Compound	Space group	Case	Method	Remark	Result	experiment
Ga2Ag2SeSTe2	P3m1	superlattice with 1/1 periodicity	GGA-PBEsol	-	energy of formation -0.16 eV per atom	-
SrBaF4	P4/mmm	superlattice with 1/1 periodicity	GW (G0W0 from PBE)	-	calculated band gap 9.45 eV	-
Ge2SnSiO8	P1	superlattice with 2/2 periodicity	RPBE	-	volume 16.6 Å³ per atom	-
AuAgCs2O2	C2/m	superlattice with 1/1 periodicity	SevenNet-0 (machine-learned potential)	-	shear modulus (Hill average) 4.90 GPa; Young's modulus (Hill average) 13.32 GPa; highest zone-centre vibration of the computed cell 537.5 cm⁻¹; Poisson's ratio (Hill average) 0.358; longitudinal speed of sound in a polycrystal 2.060 km/s; transverse speed of sound in a polycrystal 0.968 km/s	-
RhCoFe2N	P4/mmm	superlattice with 1/1 periodicity	SevenNet-0 (machine-learned potential)	-	elastic constant C44 22.72 GPa; Poisson's ratio (Hill average) 0.381; longitudinal speed of sound in a polycrystal 5.218 km/s; transverse speed of sound in a polycrystal 2.285 km/s; elastic Debye temperature 341.7 K	-
α-NiS	-	-	GGA-PBE	-	lattice constant a 3.450 Å; lattice constant c 5.190 Å; density 5.636 g/cm³; mean distance to the nearest neighbour 2.377 Å; mean distance from S to its 6 nearest neighbours 2.377 Å	a = 9.62 Å (β, hexagonal), density = 5.5 g/cm³ (NiAs type)
NbWRe	Cmmm	1 + 1 superlattice	TPSS	-	density of states within about 0.4 eV of the Fermi level 0.551 states/eV per atom	-
InGaO3 II	-	-	GGA-PBEsol	-	energy of formation -1.83 eV per atom	-
ZrS2	-	nanosheet, bilayer, parallel stacking, S over Zr	HSE06	-	calculated smallest direct gap 2.539 eV	-
MoSe2	-	sheet, two layers, parallel, Se over Mo	r²SCAN+rVV10	doubtful	ionization potential 5.28 eV	-
AlSb	F-43m	-	PET-MAD-S 1.6 (machine-learned potential)	-	Vickers hardness (empirical estimate) 3.969 GPa; longitudinal speed of sound in a polycrystal 4.536 km/s; transverse speed of sound in a polycrystal 2.509 km/s; elastic Debye temperature 269.1 K	Knoop hardness = 400 kgf/mm², longitudinal speed of sound = 4.91 km/s, transverse speed of sound = 2.84 km/s, Debye temperature = 292 K (referred to 0 K)
GaLiSe2	P-3m1	-	PBE+D3	-	mean electron mass 0.30 electron masses	-
AlGa2InAs2P2	Pm	superlattice with 1/1 periodicity	PET-OMAD-S (machine-learned potential)	-	volume 22.8 Å³ per atom	-
MoGeSi	I4mm	-	PET-OMAD-S (machine-learned potential)	-	energy of formation -0.40 eV per atom	-
WSTe	-	sheet, two layers, parallel, S over Te	r²SCAN	doubtful: the gap is so narrow that the bands may be crossed or inverted	calculated smallest direct gap 0.497 eV	-
TiNbTa2Si8	C222	1 + 1 superlattice	r²SCAN	-	energy of formation -0.48 eV per atom	-